Computed values

CH3/Ru(10-15), cell cross-section 1.35 nm^2
functional: rev-vdW-DF2
remark: the surface itself rearranges; a forced packing, past saturation
mean energy of adsorption per adsorbed species at 14.8 nm⁻² (more negative = stronger binding, zero = unbound): -1.36 eV

molecularly adsorbed ethylbenzene layer on molybdenum (321), 1.67 nm² cell, PhEt: ethylbenzene
functional: RPBE//rev-vdW-DF2
remark: not checked against measurements
mean energy of adsorption per adsorbed species at 0.6 nm⁻² (more negative = stronger binding, zero = unbound): -0.94 eV
mean energy of adsorption per adsorbed species at 1.2 nm⁻² (more negative = stronger binding, zero = unbound): -0.83 eV
mean energy of adsorption per adsorbed species at 1.8 nm⁻² (more negative = stronger binding, zero = unbound): -0.80 eV
mean energy of adsorption per adsorbed species at 2.4 nm⁻² (more negative = stronger binding, zero = unbound): -0.25 eV